compound; space group; method; result; experiment
VSbO5; C2/c; r2SCAN; "V-projected ⟨ω_ph⟩ 430 1/cm; Sb-projected ⟨ω_ph⟩ 229 1/cm; O-projected ⟨ω_ph⟩ 450 1/cm"; -
Er3CrS6; Pnnm; r2SCAN; "Er-projected ⟨ω_ph⟩ 107 1/cm; Cr-projected ⟨ω_ph⟩ 227 1/cm; S-projected ⟨ω_ph⟩ 254 1/cm"; -
LiClO4·H2O; C2/c; r2SCAN; "Li-projected ⟨ω_ph⟩ 302 1/cm; H-projected ⟨ω_ph⟩ 1702 1/cm; Cl-projected ⟨ω_ph⟩ 657 1/cm; O-projected ⟨ω_ph⟩ 470 1/cm"; -
Ba4TeSeI2; P2/m; r²SCAN+rVV10; "Ba-projected ⟨ω_ph⟩ 80 1/cm; Te-projected ⟨ω_ph⟩ 96 1/cm; Se-projected ⟨ω_ph⟩ 112 1/cm; I-projected ⟨ω_ph⟩ 75 1/cm"; -
Ba3NbP3O; Pnma; r²SCAN+rVV10; "Ba-projected ⟨ω_ph⟩ 88 1/cm; Nb-projected ⟨ω_ph⟩ 222 1/cm; P-projected ⟨ω_ph⟩ 223 1/cm; O-projected ⟨ω_ph⟩ 400 1/cm"; -
CuGaSe2 (CGSe); P3m1; r2SCAN; "mean phonon frequency 147 1/cm; Debye characteristic temperature from the first moment of the phonon spectrum 282 K; width of the largest phonon bandgap 42 1/cm; phonon zero-point energy E_ZP 27.4 meV/atom; specific heat capacity at constant volume c_V (T = 298 K) 0.326 J g⁻¹ K⁻¹"; CuGaSe2 (chalcopyrite, I-42d): Debye temperature = 275 K
Ag2HgSnS4; I-42m; r²SCAN+rVV10; "mean phonon frequency 163 1/cm; Debye characteristic temperature from the first moment of the phonon spectrum 313 K; width of the largest phonon bandgap 76 1/cm; phonon zero-point energy E_ZP 30.3 meV/atom; specific heat capacity at constant volume c_V (T = 298 K) 0.280 J g⁻¹ K⁻¹"; -
Pt7Cu; Fm-3m; r2SCAN; "Pt-projected ⟨ω_ph⟩ 121 1/cm; Cu-projected ⟨ω_ph⟩ 145 1/cm"; -